DFT results

| Crystal | Space group | System | Method | Remark | Result |
|---|---|---|---|---|---|
| MgZn2S3(100) surface | Cmc21 | 5.8 Å slab | HISS | - | electron affinity 2.90 eV |
| FeCoNi3(110) surface | I4mm | 5.2 Å slab | DFT-HSE06 | doubtful: the cells may be in different spin or electronic states, so their differences needn't come from the stated change | DOS near E_F (about ±0.2 eV) 0.235 states/eV per atom; spin polarisation in the vicinity of the Fermi level -10.35 %; maximum site-projected spin moment 3.431 Bohr magnetons |
| CeOs2Si2(100) surface | I4/mmm | 6.2 Å slab | DFT-PBEsol | - | DOS near E_F (about ±0.2 eV) 1.829 states/eV per atom |
| SrCaGe(100) surface | P4/nmm | 12.2 Å slab | DFT-PBEsol | - | work function 2.72 eV |
| V16AlIn | C2/m | - | DFT-PBEsol | - | DOS near E_F (about ±0.4 eV) 1.269 states/eV per atom; alloy formation enthalpy from the I4/mmm parent compounds V8Al and V8In 2.546 meV/atom |
| Pd6AgBi | P4/mmm | - | r²SCAN+SOC | - | DOS near E_F (about ±0.4 eV) 0.730 states/eV per atom |
| Nb4Mo2Si3Ge | Amm2 | - | PET-OMat-S (machine-learned potential) | - | E_f -0.48 eV atom⁻¹ |
| ordered InP0.5Sb0.5 | P1 | neutral P vacancy (site 1 of 2), 36-atom supercell | DFT-r2SCAN | - | average outward displacement of the defect's nearest neighbors -0.283 Å; maximum change in position of a host atom 0.618 Å |
| La6In2GaGe | F222 | - | DFT-PBEsol | - | volume 28.7 Å³ per atom |
| BaPtGa2 | R-3m | - | DFT-HSE06 | - | DOS near E_F (about ±0.2 eV) 0.670 states/eV per atom; Fermi-surface average of v_F 5.144 10⁵ m/s |
| Co2Al3(10-11) surface | R-3m | 7.1 Å slab | DFT-HSE06 | doubtful: it includes the strain energy of another functional's geometry | E_surf 1.30 J m-2 |
| MgTeMoO6 | P21212 | - | DFT-HSE06 | - | m_e* 1.50 m_e |
| RuTlF6 | R-3 | substitutional Pb impurity at the Ru site, substitution level 1/4 | DFT-HSE06 | - | calculated widest band gap in the vicinity of the Fermi level 1.304 eV; calculated highest occupied to lowest unoccupied eigenvalue gap 0.000 eV; cell spin magnetic moment 8 Bohr magnetons; maximum site-projected spin moment 2.253 Bohr magnetons |
| Rb2Cu2HfTe4 | C2/m | - | SOGGA | - | DOS near E_F (about ±0.4 eV) 0.146 states/eV per atom |
| NbCo4Ni | F-43m | substitutional Hf impurity at the Nb site, substitution level 1/4 | r²SCAN+rVV10 | - | DOS near E_F (about ±0.4 eV) 1.068 states/eV per atom; spin polarisation in the vicinity of the Fermi level -60.11 %; maximum site-projected spin moment 1.758 Bohr magnetons |
| Li2CaAg2P2(11-20) surface | R-3m | 10.6 Å slab | DFT-HSE06 | doubtful: it includes the strain energy of another functional's geometry | E_surf 0.87 J m-2 |
| stannite Cu2ZnGeS4 | - | substitutional Ru impurity at the Cu site, substitution level 1/8 | DFT-HSE06 | doubtful: it includes the strain energy of another functional's geometry | ΔE_sub 1.86 eV |
| Mo3MnAl2C2(11-20) surface | P3m1 | 5.9 Å slab | DFT-r2SCAN | - | total magnetic moment per atom 0.46 Bohr magnetons per atom |
| Ti2NbZn(100) surface | I4/mmm | 5.9 Å slab | r²SCAN+SOC | - | E_surf 2.01 J m-2 |
| LiLa2SbO6 | P21/c | neutral H interstitial, 40-atom cell, from the pure elements | r²SCAN+rVV10 | - | E_f 2.38 eV |
| TaRhSi | Pnma | substitutional Nb impurity at the Ta site, substitution level 1/8 | rev-vdW-DF2 | doubtful: it includes the strain energy of another functional's geometry | ΔE_sub -0.13 eV |
| A15 Mo3Pt | Pm-3n | - | DFT-PBEsol | - | DOS near E_F (about ±0.4 eV) 0.965 states/eV per atom |
| Sn6CGe5 | P1 | substitutional Si impurity at the Ge site (site 5 of 5), substitution level 1/10 | rMS-RPBEl | - | DOS near E_F (about ±0.4 eV) 0.180 states/eV per atom |
| Hg2ZnO3(100) surface | Cmc21 | 5.3 Å slab | DFT-r2SCAN | - | mean nearest-neighbour distance 1.961 Å; film thickness (nucleus to nucleus) 3.229 Å; smallest interatomic separation 1.863 Å |